Calculated properties

TaVN2 (space group #31) by PET-MAD-S 1.6 (machine-learned potential) (remark: doubtful: the cell is unstable against strain in DFT) => Hill shear modulus 60.02 GPa, polycrystalline Young's modulus (Hill) 165.4 GPa, Poisson's ratio (Voigt–Reuss–Hill average) 0.378, longitudinal wave velocity of the polycrystalline aggregate 5.779 km/s, v_t (polycrystal) 2.557 km/s, Debye temperature from elastic constants 377.9 K
NaIrSe2 (space group #166) by PET-OMAD-S (machine-learned potential) => Hill shear modulus 27.84 GPa, polycrystalline Young's modulus (Hill) 71.66 GPa, elastic tensor component C11 140.5 GPa, elastic tensor component C12 49.18 GPa, elastic tensor component C13 33.17 GPa, elastic tensor component C33 54.65 GPa
CuAgHgSiTe4 (space group I-4) by PET-OMAD-S (machine-learned potential) => Hill shear modulus 16.34 GPa, polycrystalline Young's modulus (Hill) 44.16 GPa, frequency of the highest optical mode at Γ in the computed cell 337.0 cm-1, E_mix (ref. Cu2HgSiTe4 and Ag2HgSiTe4, both I-42m) -0.220 meV/atom, Poisson's ratio (Voigt–Reuss–Hill average) 0.351, longitudinal wave velocity of the polycrystalline aggregate 3.312 km/s
InAlO3 (space group #194) by PET-OMAD-S (machine-learned potential) => Hill shear modulus 90.60 GPa, polycrystalline Young's modulus (Hill) 234.9 GPa, elastic tensor component C11 296.8 GPa, elastic tensor component C12 151.7 GPa, elastic tensor component C13 129.5 GPa, elastic tensor component C33 313.5 GPa
MgLaY (space group Cmcm) by PET-MAD-S 1.6 (machine-learned potential) => Hill shear modulus 18.81 GPa, polycrystalline Young's modulus (Hill) 47.45 GPa, Poisson's ratio (Voigt–Reuss–Hill average) 0.261, longitudinal wave velocity of the polycrystalline aggregate 3.613 km/s, v_t (polycrystal) 2.055 km/s, Debye temperature from elastic constants 215.8 K
LiMgAuSe2 (space group #49) by SevenNet-l3i5 (machine-learned potential) => Hill shear modulus 11.68 GPa, polycrystalline Young's modulus (Hill) 30.38 GPa, Poisson's ratio (Voigt–Reuss–Hill average) 0.300, longitudinal wave velocity of the polycrystalline aggregate 2.709 km/s, v_t (polycrystal) 1.447 km/s, Debye temperature from elastic constants 169.2 K
ordered Ga0.2Al0.8As (space group #8) by GFN1-xTB (tight binding) => Hill shear modulus 28.28 GPa, polycrystalline Young's modulus (Hill) 74.05 GPa, Poisson's ratio (Voigt–Reuss–Hill average) 0.309, empirically predicted hardness H_V 4.271 GPa, longitudinal wave velocity of the polycrystalline aggregate 4.970 km/s, v_t (polycrystal) 2.613 km/s
PbSiTeO6 (space group #149) by SevenNet-0 (machine-learned potential) => Hill shear modulus 47.04 GPa, polycrystalline Young's modulus (Hill) 122.9 GPa, elastic tensor component C11 225.7 GPa, elastic tensor component C12 96.63 GPa, elastic tensor component C13 58.57 GPa, elastic tensor component C33 126.0 GPa
ordered Pd2Ge0.5Si0.5 (space group #123) by MACE-MPA-0 (machine-learned potential) => Hill shear modulus 36.82 GPa, polycrystalline Young's modulus (Hill) 100.9 GPa, elastic tensor component C11 180.7 GPa, elastic tensor component C12 102.6 GPa, elastic tensor component C13 111.3 GPa, elastic tensor component C33 159.5 GPa
In2Ga2P3Sb (space group Cmm2) by DFT (PBEsol) => Hill shear modulus 33.80 GPa, polycrystalline Young's modulus (Hill) 86.35 GPa, Poisson's ratio (Voigt–Reuss–Hill average) 0.277, empirically predicted hardness H_V 5.104 GPa, longitudinal wave velocity of the polycrystalline aggregate 4.727 km/s, v_t (polycrystal) 2.624 km/s
MoRh6Si (space group #123) by PET-OMAD-S (machine-learned potential) => Hill shear modulus 137.3 GPa, polycrystalline Young's modulus (Hill) 352.5 GPa, elastic tensor component C11 494.2 GPa, elastic tensor component C12 129.1 GPa, elastic tensor component C13 195.0 GPa, elastic tensor component C33 423.7 GPa
aluminum phosphate (space group #63) by PET-OMAD-S (machine-learned potential) => Hill shear modulus 94.26 GPa, polycrystalline Young's modulus (Hill) 224.2 GPa, Poisson's ratio (Voigt–Reuss–Hill average) 0.189, longitudinal wave velocity of the polycrystalline aggregate 8.412 km/s, v_t (polycrystal) 5.207 km/s, Debye temperature from elastic constants 801.4 K; vs measured: AlPO4 (berlinite, P3121): shear modulus 33 GPa (298 K, isotropic average, constant electric field); AlPO4 (α-quartz type, P3121): Poisson's ratio 0.09 (298 K, Hill average from single-crystal constants, ultrasonic pulse), longitudinal speed of sound 5.29 km/s (298 K, Hill average from single-crystal constants, ultrasonic pulse), transverse speed of sound 3.55 km/s (298 K, Hill average from single-crystal constants, ultrasonic pulse), Debye temperature 492.5 K (298 K, from elastic constants, ultrasonic pulse)
LaZr3Al8 (space group P3m1) by PET-OMat-S (machine-learned potential) => Hill shear modulus 66.97 GPa, polycrystalline Young's modulus (Hill) 161.6 GPa, elastic tensor component C11 194.1 GPa, elastic tensor component C12 47.16 GPa, elastic tensor component C13 52.49 GPa, elastic tensor component C33 140.5 GPa
Ru2RhPt (space group #10) by SevenNet-l3i5 (machine-learned potential) => Hill shear modulus 81.27 GPa, polycrystalline Young's modulus (Hill) 221.8 GPa, Poisson's ratio (Voigt–Reuss–Hill average) 0.364, longitudinal wave velocity of the polycrystalline aggregate 5.144 km/s, v_t (polycrystal) 2.377 km/s, Debye temperature from elastic constants 327.4 K
Ca2Al2S5 (space group #46) by DFT (PBEsol) => Hill shear modulus 28.06 GPa, polycrystalline Young's modulus (Hill) 73.70 GPa, Poisson's ratio (Voigt–Reuss–Hill average) 0.313, longitudinal wave velocity of the polycrystalline aggregate 6.271 km/s, v_t (polycrystal) 3.271 km/s
Li2BaTe2 (space group #164) by PET-OMat-S+D3(BJ) (machine-learned potential) => Hill shear modulus 17.49 GPa, polycrystalline Young's modulus (Hill) 43.81 GPa, elastic tensor component C11 49.45 GPa, elastic tensor component C12 16.43 GPa, elastic tensor component C13 18.77 GPa, elastic tensor component C33 60.30 GPa
Ti3FeAl4 (space group #123) by PET-OMat-S (machine-learned potential) => Hill shear modulus 71.70 GPa, polycrystalline Young's modulus (Hill) 178.5 GPa, elastic tensor component C11 191.6 GPa, elastic tensor component C12 72.58 GPa, elastic tensor component C13 90.35 GPa, elastic tensor component C33 161.2 GPa
TaNb2Mo3Al2 (space group #5) by SevenNet-l3i5 (machine-learned potential) => Hill shear modulus 74.70 GPa, polycrystalline Young's modulus (Hill) 197.6 GPa, Poisson's ratio (Voigt–Reuss–Hill average) 0.323, longitudinal wave velocity of the polycrystalline aggregate 5.659 km/s, v_t (polycrystal) 2.895 km/s, Debye temperature from elastic constants 379.3 K
ordered Hg0.2Zn0.8S0.2Se0.8 (space group #160) by MACE-MPA-0 (machine-learned potential) => Hill shear modulus 22.30 GPa, polycrystalline Young's modulus (Hill) 58.79 GPa, elastic tensor component C11 87.70 GPa, elastic tensor component C12 35.67 GPa, elastic tensor component C13 33.17 GPa, elastic tensor component C33 107.1 GPa
CdGePAs (space group #160) by PET-OMAD-S (machine-learned potential) => Hill shear modulus 20.81 GPa, polycrystalline Young's modulus (Hill) 55.88 GPa, elastic tensor component C11 90.22 GPa, elastic tensor component C12 52.12 GPa, elastic tensor component C13 36.93 GPa, elastic tensor component C33 98.98 GPa
chalcopyrite silver aluminum selenide by PET-OMAD-S (machine-learned potential) => Hill shear modulus 13.11 GPa, polycrystalline Young's modulus (Hill) 36.63 GPa, elastic tensor component C11 74.80 GPa, elastic tensor component C12 54.95 GPa, elastic tensor component C13 51.34 GPa, elastic tensor component C33 69.15 GPa
SnCSi6 (space group #25) by PET-OMat-S (machine-learned potential) => Hill shear modulus 50.35 GPa, polycrystalline Young's modulus (Hill) 126.6 GPa, frequency of the highest optical mode at Γ in the computed cell 630.9 cm-1, E_mix (ref. SnSi3 and CSi3, both Pmmn) 134.4 meV/atom, Poisson's ratio (Voigt–Reuss–Hill average) 0.258, empirically predicted hardness H_V 7.604 GPa
Mg3Zr2TiPd6 (space group #71) by PET-MAD-S 1.6 (machine-learned potential) => Hill shear modulus 25.97 GPa, polycrystalline Young's modulus (Hill) 72.29 GPa, frequency of the highest optical mode at Γ in the computed cell 281.1 cm-1, E_mix (ref. MgZrPd2 and MgTiPd2, both Fm-3m) 0.216 meV/atom, Poisson's ratio (Voigt–Reuss–Hill average) 0.392, longitudinal wave velocity of the polycrystalline aggregate 4.340 km/s
Sc2CF2 (space group #164) by DFT (PBEsol) => Hill shear modulus 43.03 GPa, polycrystalline Young's modulus (Hill) 101.0 GPa, elastic tensor component C11 255.7 GPa, elastic tensor component C12 61.69 GPa, elastic tensor component C13 22.68 GPa